At the r²SCAN level, the (100) face of lanthanum palladium silicide LaPdSi₃ (I4mm, no. 107) shows a WF of 3.72 eV.
According to r²SCAN+rVV10, a (311)-oriented CaF2-type nickel disilicide surface (nonmagnetic calculation) has a WF of 5.03 eV. Measurements on NiSi2 (Fm-3m) find a work function of 5.03 eV.